Relaxed structures from a DFT study of interstitial He at the Si core of the basal 30° Shockley partial in SiC (P63mc)

They can include metastable forms and reference structures, such as a clean host or a free molecule. Learned potentials proposed many of the starting structures, and made any amorphous part.

The defect in the dipole's cell (C448HeSi448, charge +1, net moment 1 μB), relaxed in r2SCAN:
897
Lattice="19.1785 -20.1684 -0.681 18.2296 20.1684 0.7312 0 0 12.3107" pbc="T T T"
Si 11.869 0.265 0.047
Si 20.811 -2.202 0.133
C 15.396 -0.33 0.088
C 17.27 -17.957 0.19
Si 20.837 -17.332 0.195
C 20.888 -15.442 0.249
C 20.896 -5.354 0.242
Si 19.103 -4.73 0.229
C 19.05 -2.835 0.159
C 24.43 -2.801 0.185
Si 15.491 -2.219 0.194
Si 26.204 -2.143 0.194
C 15.553 -15.434 0.285
Si 19.116 -14.808 0.26
C 19.142 -12.913 0.291
C 24.502 -12.926 0.314
Si 15.587 -12.286 0.325
Si 20.927 -12.29 0.291
C 15.593 -10.404 0.325
C 20.932 -10.398 0.302
Si 17.37 -9.772 0.302
Si 22.714 -9.764 0.323
C 17.362 -7.879 0.284
C 22.706 -7.862 0.317
Si 15.583 -7.26 0.299
Si 20.918 -7.246 0.284
C 15.563 -5.376 0.272
Si 13.782 -4.755 0.312
Si 24.471 -4.7 0.278
C 13.742 -2.863 0.276
Si 10.25 -2.318 0.337
C 13.806 -12.903 0.365
C 10.258 -10.391 0.428
C 26.288 -10.403 0.384
Si 12.037 -9.773 0.376
C 12.033 -7.892 0.357
Si 10.253 -7.284 0.418
Si 26.285 -7.216 0.391
C 10.25 -5.413 0.422
C 26.28 -5.301 0.357
Si 28.071 -9.77 0.45
C 28.067 -7.855 0.476
Si 8.479 -4.784 0.496
Si 29.896 -4.701 0.541
C 8.487 -2.906 0.535
C 31.673 -5.349 0.595
C 29.937 -2.798 0.6
Si 4.999 -2.221 0.65
Si 8.667 0.248 0.592
C 3.22 -2.845 0.665
Si 31.754 -2.193 0.687
C 5.074 -0.327 0.748
C 31.873 -0.296 0.834
Si 3.326 0.312 0.776
Si 35.421 0.322 0.835
Si 30.138 0.347 0.909
C 3.426 2.203 0.873
Si 7.051 2.787 0.938
C 8.848 2.115 0.989
C 30.2 2.243 1.022
Si 33.743 2.847 0.961
C 7.091 4.685 0.996
Si 5.304 5.338 0.964
Si 7.112 7.859 1.04
Si 28.481 2.978 1.136
Si 10.698 5.296 1.122
Si 32.02 5.377 1.07
C 10.691 7.212 1.123
C 28.49 4.829 1.161
Si 26.709 5.425 1.24
C 26.708 7.298 1.232
Si 12.473 7.852 1.205
Si 28.488 7.907 1.173
C 12.465 9.754 1.215
Si 24.926 10.401 1.228
C 24.929 12.281 1.223
Si 12.473 12.921 1.247
C 24.994 2.251 1.31
C 12.498 4.684 1.258
C 23.181 4.753 1.322
Si 16.077 5.35 1.328
Si 21.402 5.375 1.343
C 16.053 7.246 1.283
C 21.384 7.265 1.309
Si 17.828 7.876 1.304
Si 23.153 7.899 1.285
C 17.819 9.765 1.292
C 23.15 9.777 1.266
Si 14.249 10.389 1.261
Si 19.597 10.399 1.292
C 14.253 12.291 1.281
C 19.604 12.292 1.299
Si 17.828 12.915 1.308
Si 23.159 12.909 1.27
C 17.853 14.805 1.338
C 23.174 14.792 1.3
Si 16.082 15.437 1.337
Si 21.411 15.431 1.336
Si 25.043 0.348 1.416
C 14.341 2.19 1.423
C 19.708 2.216 1.43
Si 12.524 2.786 1.354
Si 17.917 2.837 1.428
Si 23.219 2.868 1.37
C 17.866 4.726 1.359
C 16.132 17.334 1.398
Si 17.924 17.963 1.415
C 23.324 -0.301 1.517
Si 19.804 0.321 1.537
C 18.001 19.859 1.493
C 18.06 -0.322 1.577
Si 14.452 0.298 1.601
C 19.931 -17.959 1.719
Si 18.169 -17.328 1.738
C 16.394 -2.846 1.733
C 21.726 -2.825 1.694
Si 18.149 -2.211 1.687
Si 23.492 -2.186 1.687
C 12.664 -0.352 1.694
C 18.216 -15.439 1.793
Si 16.449 -14.804 1.824
Si 21.794 -14.815 1.797
C 21.819 -12.916 1.828
Si 18.253 -12.289 1.834
C 18.26 -10.402 1.84
Si 20.039 -9.768 1.838
C 14.695 -7.881 1.847
C 20.031 -7.872 1.825
Si 18.247 -7.253 1.817
C 18.226 -5.365 1.781
C 23.581 -5.336 1.819
Si 16.441 -4.739 1.793
Si 21.779 -4.721 1.775
C 27.206 -2.725 1.809
Si 12.828 -2.234 1.808
C 16.471 -12.913 1.855
Si 12.925 -12.274 1.915
Si 23.607 -12.294 1.85
C 12.928 -10.398 1.907
C 23.61 -10.396 1.868
Si 14.703 -9.771 1.867
Si 25.394 -9.762 1.913
C 25.388 -7.848 1.92
Si 12.914 -7.265 1.883
Si 23.597 -7.233 1.86
C 12.895 -5.379 1.867
Si 11.114 -4.757 1.944
Si 27.191 -4.66 1.901
Si 9.364 -9.773 1.975
C 9.363 -7.899 1.962
Si 7.59 -7.275 2.022
Si 28.967 -7.226 2.033
C 7.598 -5.401 2.045
C 28.976 -5.316 2.049
C 11.068 -2.832 1.951
Si 5.839 -4.749 2.105
Si 7.665 -2.259 2.117
Si 29.047 -2.162 2.141
Si 32.583 -4.724 2.157
C 5.876 -2.856 2.163
C 32.632 -2.825 2.224
Si 2.349 -2.209 2.215
C 7.827 -0.367 2.195
Si 27.614 0.547 2.249
Si 34.434 -2.202 2.264
C 2.419 -0.314 2.292
Si 0.668 0.319 2.315
Si 6.026 0.287 2.277
C 34.52 -0.306 2.363
Si 32.765 0.33 2.398
C 6.126 2.175 2.444
Si 4.345 2.82 2.429
C 29.248 -0.287 2.453
C 32.845 2.219 2.494
C 4.395 4.713 2.487
Si 9.781 2.727 2.619
Si 31.096 2.863 2.563
C 9.792 4.646 2.625
C 31.125 4.749 2.615
Si 8.001 5.309 2.559
C 8.008 7.222 2.584
C 27.618 2.357 2.691
Si 29.371 5.419 2.693
C 29.376 7.293 2.705
Si 9.793 7.848 2.652
C 9.788 9.756 2.679
Si 11.57 10.391 2.745
Si 25.853 2.92 2.815
C 25.827 4.79 2.796
Si 13.395 5.329 2.799
Si 24.053 5.399 2.844
C 13.376 7.231 2.76
C 24.044 7.281 2.821
Si 15.155 7.866 2.81
Si 20.493 7.885 2.846
Si 25.817 7.905 2.777
C 15.144 9.759 2.806
C 20.487 9.77 2.83
C 25.816 9.777 2.759
Si 16.926 10.394 2.828
Si 22.262 10.403 2.81
C 11.57 12.301 2.771
C 16.932 12.291 2.842
C 22.268 12.29 2.811
Si 15.154 12.914 2.83
Si 20.496 12.915 2.839
C 26.021 -0.254 2.933
C 11.607 2.136 2.896
C 22.362 2.229 2.933
C 15.192 4.713 2.867
C 20.529 4.735 2.894
Si 18.745 5.361 2.89
C 18.722 7.255 2.85
C 15.179 14.808 2.861
C 20.517 14.801 2.869
Si 18.75 15.435 2.887
C 18.795 17.33 2.944
Si 22.447 0.336 3.046
C 17.039 2.206 2.976
Si 15.239 2.824 2.95
Si 20.577 2.848 2.954
C 15.405 -0.334 3.132
C 20.704 -0.312 3.098
Si 17.149 0.311 3.09
C 19.051 -2.834 3.24
Si 20.814 -2.201 3.214
C 17.27 -17.957 3.268
Si 20.838 -17.333 3.27
C 20.889 -15.442 3.326
Si 19.116 -14.809 3.336
C 15.563 -5.376 3.346
C 20.896 -5.354 3.322
Si 19.103 -4.73 3.309
C 13.743 -2.867 3.333
C 24.444 -2.791 3.259
Si 15.491 -2.222 3.259
Si 26.225 -2.12 3.262
Si 11.792 0.255 3.295
C 15.553 -15.435 3.362
C 13.807 -12.904 3.442
C 19.142 -12.914 3.368
C 24.5 -12.923 3.391
Si 15.587 -12.287 3.401
Si 20.927 -12.29 3.368
C 15.593 -10.404 3.4
C 20.932 -10.398 3.38
Si 17.37 -9.772 3.379
Si 22.714 -9.764 3.401
C 12.033 -7.893 3.434
C 17.362 -7.879 3.361
C 22.706 -7.862 3.395
Si 15.583 -7.261 3.376
Si 20.918 -7.246 3.362
C 26.283 -5.298 3.433
Si 13.783 -4.758 3.384
Si 24.477 -4.694 3.354
C 10.257 -10.391 3.506
C 26.289 -10.403 3.461
Si 12.037 -9.773 3.452
Si 28.071 -9.77 3.527
Si 10.253 -7.286 3.486
Si 26.286 -7.214 3.468
C 10.248 -5.416 3.492
C 28.067 -7.855 3.553
Si 8.476 -4.79 3.584
Si 29.896 -4.702 3.623
C 8.474 -2.917 3.646
Si 10.229 -2.316 3.598
C 31.673 -5.349 3.673
C 3.22 -2.844 3.736
C 29.937 -2.799 3.691
Si 5 -2.221 3.719
Si 31.753 -2.192 3.771
C 5.082 -0.327 3.791
Si 3.33 0.312 3.833
Si 8.594 0.263 3.841
C 31.861 -0.296 3.929
Si 35.426 0.321 3.913
C 3.428 2.202 3.947
Si 30.116 0.352 4.005
Si 7.037 2.803 4.022
Si 33.744 2.847 4.037
Si 5.301 5.343 4.042
C 8.813 2.139 4.085
C 30.208 2.237 4.11
C 7.083 4.695 4.075
Si 32.021 5.376 4.146
Si 7.112 7.859 4.118
C 10.218 -0.507 4.16
Si 28.486 2.93 4.223
C 28.483 4.796 4.247
Si 10.7 5.296 4.196
C 10.691 7.212 4.199
He 27.54 0.569 4.268
C 12.504 4.688 4.329
Si 26.709 5.415 4.318
C 26.71 7.292 4.31
Si 12.473 7.852 4.283
Si 28.487 7.908 4.251
C 12.465 9.753 4.293
C 23.151 9.776 4.343
Si 14.249 10.389 4.339
Si 24.927 10.401 4.305
C 24.93 12.281 4.3
Si 12.473 12.921 4.324
Si 23.159 12.91 4.345
C 25.015 2.261 4.392
Si 12.537 2.796 4.425
Si 23.228 2.868 4.448
C 17.865 4.725 4.437
C 23.186 4.752 4.4
Si 16.076 5.348 4.406
Si 21.404 5.374 4.42
C 16.053 7.245 4.361
C 21.386 7.264 4.387
Si 17.828 7.876 4.382
Si 23.154 7.898 4.362
C 17.818 9.765 4.37
Si 19.597 10.399 4.37
C 14.253 12.291 4.359
C 19.604 12.292 4.377
Si 17.828 12.914 4.386
C 17.853 14.804 4.416
C 23.175 14.792 4.373
Si 16.083 15.437 4.415
Si 21.411 15.431 4.411
Si 25.112 0.376 4.481
C 14.358 2.191 4.494
C 19.706 2.215 4.508
Si 17.914 2.836 4.506
C 16.133 17.333 4.475
Si 17.925 17.963 4.493
C 23.378 -0.293 4.598
Si 19.797 0.32 4.617
C 18.003 19.859 4.573
C 18.044 -0.32 4.657
Si 14.537 0.298 4.663
C 19.935 -17.96 4.796
Si 18.171 -17.329 4.815
C 16.384 -2.842 4.811
C 21.737 -2.82 4.771
Si 18.143 -2.209 4.765
Si 23.507 -2.182 4.762
C 12.848 -0.367 4.751
C 18.217 -15.44 4.87
Si 16.449 -14.804 4.901
Si 21.791 -14.811 4.875
C 16.471 -12.912 4.932
C 21.818 -12.914 4.906
Si 18.253 -12.289 4.912
Si 23.607 -12.294 4.929
C 18.26 -10.401 4.917
C 23.61 -10.396 4.947
Si 14.708 -9.776 4.944
Si 20.039 -9.768 4.916
C 14.706 -7.894 4.924
C 20.03 -7.872 4.902
Si 18.246 -7.253 4.894
Si 23.598 -7.232 4.937
C 12.928 -5.419 4.944
C 18.222 -5.364 4.859
C 23.584 -5.334 4.894
Si 16.436 -4.737 4.871
Si 21.783 -4.718 4.852
C 27.201 -2.718 4.894
Si 12.874 -2.261 4.881
Si 12.926 -12.273 4.991
C 12.928 -10.397 4.984
Si 25.394 -9.761 4.991
C 9.365 -7.891 5.04
C 25.389 -7.847 4.996
Si 12.93 -7.285 4.961
Si 11.154 -4.837 5.018
Si 27.19 -4.658 4.978
C 11.168 -3.008 5.02
Si 9.366 -9.769 5.053
Si 7.588 -7.277 5.101
Si 28.966 -7.228 5.11
C 7.59 -5.405 5.125
C 28.974 -5.32 5.128
Si 5.829 -4.755 5.183
Si 32.585 -4.727 5.235
C 5.843 -2.87 5.242
Si 7.602 -2.251 5.199
Si 29.035 -2.156 5.228
C 32.637 -2.829 5.302
Si 2.356 -2.209 5.292
Si 34.438 -2.203 5.341
C 7.615 -0.357 5.295
C 2.438 -0.313 5.369
C 34.529 -0.307 5.439
Si 0.677 0.318 5.392
Si 5.929 0.303 5.368
Si 32.781 0.331 5.469
C 6.101 2.189 5.524
Si 4.335 2.832 5.509
C 29.208 -0.267 5.559
C 32.851 2.219 5.573
Si 31.106 2.867 5.641
C 4.389 4.721 5.565
Si 8.003 5.31 5.636
Si 9.8 2.74 5.687
C 9.797 4.653 5.702
C 31.127 4.751 5.692
C 8.009 7.222 5.662
Si 9.794 7.848 5.73
C 27.612 2.357 5.816
Si 29.374 5.421 5.765
C 13.375 7.229 5.838
C 29.377 7.293 5.778
C 9.788 9.755 5.756
C 25.817 9.778 5.836
Si 11.57 10.391 5.822
C 11.57 12.3 5.849
C 10.245 -0.515 5.899
Si 25.842 2.925 5.912
C 15.19 4.713 5.948
C 25.828 4.791 5.88
Si 13.393 5.325 5.88
Si 24.052 5.4 5.924
C 18.722 7.255 5.927
C 24.044 7.282 5.899
Si 15.154 7.865 5.888
Si 20.494 7.885 5.924
Si 25.818 7.906 5.854
C 15.144 9.758 5.884
C 20.487 9.77 5.907
Si 16.926 10.393 5.906
Si 22.263 10.404 5.887
C 16.932 12.29 5.919
C 22.269 12.292 5.888
Si 15.154 12.913 5.907
Si 20.497 12.915 5.916
C 15.18 14.806 5.938
C 20.519 14.802 5.947
C 11.638 2.154 5.955
C 22.365 2.229 6.008
Si 15.235 2.823 6.03
Si 20.577 2.848 6.03
C 20.53 4.735 5.971
Si 18.745 5.361 5.967
Si 18.752 15.436 5.964
C 18.799 17.331 6.022
C 26.005 -0.268 6.089
Si 22.459 0.337 6.119
C 17.036 2.206 6.057
C 15.396 -0.33 6.243
C 20.713 -0.311 6.168
Si 11.868 0.265 6.202
Si 17.144 0.312 6.187
Si 27.647 0.55 6.152
C 17.272 -17.957 6.346
Si 20.837 -17.332 6.35
C 19.054 -2.833 6.314
C 24.441 -2.795 6.341
Si 15.491 -2.219 6.349
Si 20.817 -2.2 6.289
C 15.554 -15.434 6.44
C 20.888 -15.442 6.404
Si 19.116 -14.808 6.415
C 19.142 -12.913 6.446
Si 20.927 -12.29 6.447
C 17.362 -7.879 6.44
Si 20.918 -7.245 6.439
C 15.562 -5.375 6.427
C 20.897 -5.353 6.398
Si 19.104 -4.729 6.385
Si 24.475 -4.698 6.433
C 13.742 -2.863 6.431
Si 26.221 -2.15 6.363
C 13.807 -12.903 6.52
C 24.502 -12.926 6.469
Si 15.587 -12.286 6.48
C 15.593 -10.403 6.48
C 20.933 -10.398 6.458
C 26.288 -10.403 6.539
Si 12.038 -9.773 6.531
Si 17.37 -9.771 6.457
Si 22.714 -9.764 6.479
C 12.033 -7.892 6.512
C 22.706 -7.861 6.472
Si 15.582 -7.26 6.454
Si 26.285 -7.215 6.545
C 26.283 -5.298 6.511
Si 13.782 -4.755 6.467
Si 10.25 -2.318 6.492
C 10.258 -10.391 6.583
Si 28.071 -9.771 6.605
C 28.067 -7.856 6.631
Si 10.253 -7.284 6.573
C 10.249 -5.413 6.577
Si 8.479 -4.784 6.651
Si 29.898 -4.708 6.698
C 8.487 -2.906 6.69
Si 8.667 0.248 6.747
C 31.675 -5.352 6.751
C 3.22 -2.845 6.82
C 29.943 -2.809 6.761
Si 4.999 -2.221 6.805
Si 31.761 -2.199 6.846
C 5.074 -0.327 6.903
Si 3.326 0.312 6.932
C 31.897 -0.302 7
Si 35.426 0.321 6.992
C 3.426 2.203 7.028
Si 30.182 0.35 7.071
C 8.848 2.115 7.144
Si 7.051 2.787 7.093
Si 33.747 2.848 7.116
Si 5.304 5.338 7.119
C 30.217 2.243 7.19
C 7.09 4.685 7.151
Si 32.023 5.378 7.225
Si 7.112 7.859 7.195
Si 28.503 2.98 7.314
C 28.492 4.825 7.326
Si 10.698 5.296 7.277
C 10.691 7.212 7.279
Si 28.488 7.908 7.328
C 12.498 4.684 7.413
Si 26.71 5.424 7.399
C 16.053 7.246 7.438
C 26.71 7.296 7.388
Si 12.473 7.852 7.361
Si 23.153 7.898 7.44
C 12.465 9.754 7.37
C 17.819 9.765 7.447
C 23.15 9.776 7.421
Si 14.25 10.388 7.416
Si 19.597 10.399 7.447
Si 24.926 10.401 7.383
C 14.254 12.29 7.436
C 24.929 12.28 7.378
Si 12.474 12.919 7.402
Si 23.159 12.909 7.425
C 24.996 2.257 7.478
Si 12.524 2.786 7.509
Si 23.216 2.87 7.53
C 17.866 4.726 7.514
C 23.183 4.754 7.479
Si 16.077 5.35 7.483
Si 21.402 5.375 7.498
C 21.385 7.265 7.465
Si 17.828 7.876 7.459
C 19.604 12.292 7.454
Si 17.829 12.914 7.463
C 17.853 14.804 7.494
C 23.174 14.792 7.456
Si 16.083 15.436 7.493
Si 21.411 15.431 7.492
Si 25.071 0.368 7.604
C 14.341 2.19 7.577
C 19.707 2.216 7.583
Si 17.916 2.838 7.582
C 16.133 17.333 7.554
Si 17.925 17.963 7.571
C 18.004 19.859 7.649
C 18.06 -0.322 7.73
C 23.352 -0.297 7.686
Si 19.804 0.321 7.69
Si 18.149 -2.21 7.841
Si 23.502 -2.185 7.846
C 12.663 -0.352 7.849
Si 14.451 0.298 7.755
C 19.932 -17.959 7.875
Si 18.171 -17.328 7.894
C 18.217 -15.439 7.948
C 18.226 -5.365 7.935
Si 16.441 -4.739 7.948
Si 21.781 -4.719 7.93
C 16.394 -2.846 7.887
C 21.733 -2.822 7.85
Si 16.45 -14.803 7.979
Si 21.794 -14.815 7.952
C 16.472 -12.912 8.01
C 21.819 -12.916 7.983
Si 18.254 -12.289 7.99
Si 23.607 -12.294 8.005
C 18.26 -10.401 7.995
C 23.61 -10.396 8.024
Si 14.704 -9.77 8.022
Si 20.039 -9.768 7.993
C 14.695 -7.88 8.002
C 20.031 -7.872 7.979
Si 12.914 -7.265 8.039
Si 18.248 -7.253 7.972
Si 23.597 -7.232 8.015
C 12.894 -5.379 8.022
C 23.583 -5.333 7.973
C 27.204 -2.729 7.976
Si 12.828 -2.234 7.963
Si 12.927 -12.271 8.069
C 12.929 -10.396 8.062
Si 9.365 -9.772 8.13
Si 25.394 -9.762 8.068
C 9.363 -7.898 8.117
C 25.388 -7.848 8.074
Si 11.114 -4.757 8.099
Si 27.19 -4.667 8.059
C 11.067 -2.832 8.106
Si 7.59 -7.275 8.177
Si 28.966 -7.23 8.188
C 7.598 -5.401 8.2
C 28.975 -5.321 8.205
Si 5.839 -4.749 8.26
Si 32.585 -4.727 8.314
C 5.876 -2.856 8.318
Si 7.665 -2.259 8.272
Si 29.042 -2.18 8.29
C 32.635 -2.827 8.383
Si 2.349 -2.209 8.37
Si 34.437 -2.203 8.421
C 7.827 -0.367 8.35
C 2.42 -0.314 8.448
Si 6.026 0.287 8.432
C 34.528 -0.307 8.522
Si 0.669 0.319 8.471
C 29.237 -0.29 8.583
Si 32.779 0.331 8.558
C 6.126 2.175 8.599
Si 4.345 2.82 8.584
C 4.395 4.713 8.642
Si 27.615 0.552 8.674
C 32.853 2.22 8.653
Si 31.109 2.87 8.725
Si 8.001 5.309 8.714
C 8.008 7.222 8.739
Si 9.781 2.727 8.774
C 9.792 4.646 8.78
C 31.129 4.754 8.771
Si 9.793 7.848 8.807
C 9.788 9.755 8.834
C 27.611 2.365 8.868
Si 29.377 5.428 8.852
C 13.376 7.231 8.915
C 29.378 7.299 8.859
Si 25.817 7.907 8.933
C 25.816 9.778 8.914
Si 11.57 10.39 8.9
C 11.57 12.3 8.926
Si 25.835 2.929 8.99
C 15.192 4.714 9.022
C 20.527 4.737 9.049
C 25.827 4.794 8.956
Si 13.395 5.329 8.954
Si 18.743 5.362 9.045
Si 24.05 5.402 9.002
C 18.721 7.255 9.005
C 24.044 7.283 8.977
Si 15.154 7.865 8.966
Si 20.493 7.886 9.001
C 15.145 9.759 8.961
C 20.486 9.771 8.985
Si 16.926 10.394 8.984
Si 22.262 10.403 8.965
C 16.933 12.291 8.997
C 22.268 12.291 8.966
Si 15.154 12.913 8.985
Si 20.496 12.915 8.994
C 15.179 14.807 9.016
C 20.517 14.801 9.025
Si 18.75 15.435 9.042
C 11.607 2.136 9.051
C 17.038 2.206 9.13
C 22.354 2.23 9.086
Si 15.238 2.824 9.105
Si 20.571 2.849 9.108
C 18.795 17.33 9.1
C 20.698 -0.312 9.246
C 26.044 -0.255 9.17
Si 17.148 0.311 9.243
Si 22.439 0.337 9.202
C 15.403 -0.334 9.286
C 17.273 -17.957 9.425
Si 20.839 -17.333 9.426
C 19.05 -2.834 9.394
C 24.447 -2.789 9.419
Si 15.491 -2.222 9.413
Si 20.812 -2.2 9.368
Si 26.232 -2.139 9.447
C 15.555 -15.433 9.518
C 20.889 -15.442 9.481
Si 19.116 -14.808 9.492
C 19.142 -12.913 9.524
C 24.5 -12.923 9.546
Si 20.927 -12.29 9.524
C 20.932 -10.398 9.535
Si 17.37 -9.771 9.534
C 17.363 -7.879 9.516
C 22.706 -7.862 9.55
Si 15.583 -7.26 9.531
Si 20.918 -7.246 9.517
C 15.563 -5.376 9.501
C 20.896 -5.354 9.476
Si 13.783 -4.758 9.539
Si 19.103 -4.73 9.463
Si 24.477 -4.696 9.511
C 13.743 -2.867 9.488
Si 11.792 0.255 9.45
C 13.808 -12.902 9.598
Si 15.588 -12.286 9.557
C 15.593 -10.403 9.555
C 26.288 -10.403 9.617
Si 12.038 -9.772 9.607
Si 22.714 -9.765 9.556
C 12.034 -7.892 9.589
Si 10.253 -7.286 9.641
Si 26.285 -7.217 9.624
C 10.248 -5.416 9.647
C 26.282 -5.302 9.59
C 10.257 -10.388 9.661
Si 28.071 -9.771 9.683
C 28.067 -7.856 9.709
Si 8.476 -4.79 9.74
C 31.672 -5.35 9.828
Si 29.895 -4.705 9.777
C 8.474 -2.917 9.801
C 29.933 -2.798 9.841
Si 10.229 -2.316 9.753
C 3.22 -2.844 9.892
Si 5 -2.221 9.874
Si 31.75 -2.192 9.925
C 5.083 -0.327 9.947
Si 3.33 0.312 9.989
Si 8.594 0.263 9.996
C 31.852 -0.293 10.075
Si 35.428 0.322 10.071
C 3.429 2.202 10.103
Si 30.111 0.369 10.164
C 8.813 2.139 10.24
Si 7.037 2.803 10.178
Si 33.748 2.849 10.195
C 7.083 4.695 10.23
Si 5.301 5.343 10.198
C 10.219 -0.506 10.315
C 30.205 2.249 10.262
Si 32.024 5.38 10.304
Si 7.112 7.859 10.273
Si 28.482 2.948 10.393
C 28.487 4.81 10.398
Si 10.7 5.296 10.351
C 10.691 7.212 10.355
Si 12.474 7.851 10.438
Si 28.488 7.912 10.406
C 12.465 9.753 10.448
C 24.989 2.262 10.547
C 12.504 4.688 10.485
Si 26.711 5.423 10.477
C 16.052 7.245 10.517
C 21.384 7.266 10.542
C 26.71 7.297 10.465
Si 17.827 7.876 10.537
Si 23.152 7.9 10.517
C 17.818 9.765 10.525
C 23.15 9.777 10.498
Si 14.249 10.389 10.494
Si 19.597 10.399 10.525
Si 24.926 10.402 10.46
C 14.253 12.291 10.514
C 19.604 12.292 10.533
C 24.93 12.282 10.455
Si 12.473 12.92 10.48
Si 17.829 12.914 10.541
Si 23.159 12.91 10.5
C 23.175 14.792 10.528
C 14.358 2.191 10.65
Si 12.537 2.796 10.581
Si 23.213 2.87 10.604
C 17.864 4.725 10.592
C 23.18 4.755 10.555
Si 16.075 5.348 10.561
Si 21.401 5.376 10.575
C 17.854 14.804 10.572
Si 16.084 15.436 10.571
Si 21.411 15.431 10.567
C 16.134 17.333 10.632
Si 17.925 17.963 10.65
C 23.349 -0.291 10.743
Si 25.083 0.372 10.664
C 19.702 2.215 10.662
Si 17.912 2.836 10.661
C 18.005 19.858 10.73
C 18.039 -0.321 10.809
Si 14.537 0.297 10.818
Si 19.79 0.32 10.768
C 21.731 -2.821 10.925
Si 18.141 -2.21 10.919
Si 23.498 -2.178 10.919
C 12.848 -0.367 10.906
C 19.935 -17.96 10.953
Si 18.172 -17.329 10.972
C 18.217 -15.44 11.027
Si 21.791 -14.811 11.031
Si 18.246 -7.253 11.049
C 18.222 -5.364 11.013
C 23.582 -5.336 11.049
Si 16.435 -4.738 11.026
Si 21.781 -4.719 11.007
C 16.382 -2.843 10.966
Si 12.874 -2.261 11.037
Si 16.45 -14.803 11.058
C 16.471 -12.911 11.088
C 21.818 -12.914 11.061
Si 12.926 -12.271 11.147
Si 18.253 -12.289 11.068
Si 23.607 -12.295 11.084
C 12.929 -10.396 11.14
C 18.26 -10.401 11.073
C 23.61 -10.396 11.102
Si 14.709 -9.776 11.1
Si 20.039 -9.768 11.071
Si 25.394 -9.762 11.146
C 14.706 -7.893 11.08
C 20.03 -7.872 11.057
Si 12.931 -7.285 11.116
Si 23.597 -7.233 11.092
C 12.928 -5.418 11.1
Si 27.189 -4.666 11.137
C 27.197 -2.735 11.052
Si 9.366 -9.768 11.209
C 9.365 -7.89 11.196
C 25.388 -7.848 11.152
Si 11.154 -4.837 11.173
C 11.168 -3.008 11.175
Si 7.588 -7.277 11.257
Si 28.966 -7.229 11.266
C 7.59 -5.405 11.281
C 28.974 -5.32 11.283
Si 5.829 -4.755 11.338
Si 32.584 -4.725 11.39
C 5.844 -2.87 11.398
Si 7.602 -2.251 11.354
Si 2.356 -2.209 11.448
Si 29.022 -2.155 11.373
C 32.635 -2.826 11.455
Si 34.435 -2.202 11.496
C 7.615 -0.357 11.451
C 2.439 -0.313 11.525
Si 0.678 0.318 11.548
Si 5.929 0.303 11.523
C 34.522 -0.306 11.592
Si 32.772 0.334 11.625
C 29.161 -0.262 11.652
C 6.102 2.189 11.68
C 32.848 2.222 11.727
Si 4.335 2.832 11.665
C 4.389 4.721 11.72
Si 9.8 2.74 11.842
Si 31.102 2.87 11.798
C 31.127 4.754 11.847
Si 8.003 5.31 11.791
C 8.009 7.222 11.817
C 27.588 2.382 11.922
C 9.798 4.653 11.857
Si 29.375 5.427 11.92
C 29.378 7.299 11.933
Si 9.794 7.848 11.885
C 9.788 9.755 11.912
C 25.821 4.8 12.032
Si 13.393 5.325 12.036
C 13.375 7.229 11.994
Si 15.154 7.865 12.044
Si 25.817 7.908 12.01
C 15.144 9.759 12.039
C 25.817 9.78 11.992
Si 11.57 10.39 11.978
Si 22.262 10.404 12.043
C 11.57 12.3 12.004
C 22.269 12.292 12.044
C 10.245 -0.515 12.055
C 11.639 2.154 12.111
Si 25.83 2.935 12.053
C 15.19 4.713 12.104
C 20.527 4.736 12.126
Si 18.744 5.362 12.123
Si 24.048 5.405 12.078
C 18.722 7.255 12.083
C 24.042 7.286 12.054
Si 20.493 7.886 12.079
C 20.487 9.771 12.063
Si 16.926 10.394 12.062
C 16.932 12.291 12.075
Si 15.154 12.914 12.063
Si 20.497 12.916 12.072
C 15.179 14.807 12.094
C 20.519 14.802 12.102
Si 18.752 15.436 12.12
C 25.939 -0.287 12.187
Si 27.584 0.558 12.242
C 17.036 2.206 12.213
C 22.355 2.23 12.163
Si 15.235 2.823 12.186
Si 20.573 2.849 12.185
C 18.799 17.331 12.178
C 20.698 -0.313 12.319
Si 17.144 0.311 12.342
Si 22.438 0.336 12.268
